DFT results

We ran r²SCAN on an O atom (neighbours Ga at 1.86 Å (which has 4 O), Ga at 1.98 Å (5 O), In at 2.23 Å (5 O), In at 2.26 Å (5 O); 2.31 Å from the defect) at an O vacancy holding one H (charge +1; as H on metal; the missing O was bonded to 3 In; nearest metals In at 1.9 Å, In at 2.2 Å, In at 2.3 Å, Ga at 2.9 Å and Ga at 3.5 Å) in amorphous InGaZnO4 (cooled at 3 K/ps) (remark: not checked against measurements; a learned potential made the glass; without the cell's charged background, about 0.2 eV higher per unit of positive charge; with the core hole its sign may differ) and found that its O 1s binding energy shift in the initial-state approximation, relative to the O mean in the pristine film is 0.48 eV and its initial-state contribution to the O 1s binding energy shift, referenced to the same atom with no defect present is 0.72 eV. When an O atom (bonded to 3 In and 1 Ga; 3.72 Å from the defect) at interstitial H (charge +1; as a hydroxyl; nearest metals Ga at 2.4 Å, Ga at 2.5 Å, In at 2.5 Å, In at 2.6 Å and Ga at 3.1 Å) in a-InGaO (In:Ga = 1:1) is calculated with r²SCAN (remark: not checked against measurements; a learned potential made the glass; without the cell's charged background, about 0.2 eV higher per unit of positive charge; with the core hole its sign may differ), the O 1s binding energy shift in the initial-state approximation, relative to the O mean in the pristine film is 0.73 eV and the initial-state contribution to the O 1s binding energy shift, referenced to the same atom with no defect present is 0.24 eV.